DFT results

With r2SCAN, we obtain for WFeSi in F-43m a mean Bader effective charge Q_B of W of 0.81 e, a mean Bader effective charge Q_B of Fe of -0.74 e and a mean Bader effective charge Q_B of Si of -0.07 e.

With r2SCAN, we obtain for TiNb2Pt in Ama2 a mean Bader effective charge Q_B of Ti of 1.19 e, a mean Bader effective charge Q_B of Nb of 0.56 e and a mean Bader effective charge Q_B of Pt of -2.32 e.